BrOV, ultrathin sheet
functional: r²SCAN
computed band gap: 0.2 eV

PbSiC2 (P3m1), -0.5% biaxial strain in the (10-10) plane
functional: HSE06@PBE
computed band gap: 1.4 eV

AuCu$_{3}$Sn$_{4}$ (C2)
functional: r²SCAN
volume: 20 Å³ per atom

Mo$_{3}$S$_{6}$Se$_{2}$Ta (P3m1), -3% biaxial strain in the (0001) plane
functional: GFN1-xTB (tight binding)
remark: doubtful: it relaxed to a cell whose proportions differ from the given one's by over 8%
volume: 17 Å³ per atom

CoFe$_{2}$Pt (Pmmm)
functional: WC
remark: doubtful: it includes the strain energy of another functional's geometry
formation energy: -0.1 eV per atom

AgS (C2/c), -0.8% biaxial strain in the (001) plane
functional: PBEsol
density of states within about 0.2 eV of the Fermi level: 0.360 states/eV per atom
mean Fermi velocity: 5.975 10⁵ m/s
energy relative to the unstrained cell: 0.505 meV/atom
mean in-plane stress, positive in tension: -0.494 GPa

NbP$_{2}$V (P3m1), at 6 GPa
functional: PBEsol
volume: 17 Å³ per atom

Al$_{2}$GaInO$_{6}$ (P$\bar{3}$m1)
functional: PBEsol
hole mass (harmonic mean over directions): 1.477 m_e
shear modulus (Hill average): 92.49 GPa
Young's modulus (Hill average): 239.9 GPa
elastic constant C11: 310.1 GPa
elastic constant C12: 168.1 GPa